Computed values

B2GP-PLYP-D3(BJ)//ωB97X-D3(BJ) run on gas-phase dissociation InCl2(OtBu) → InCl(OtBu) + Cl (remark: not checked against measurements) finished: bond dissociation energy at 0 K = 3.67 eV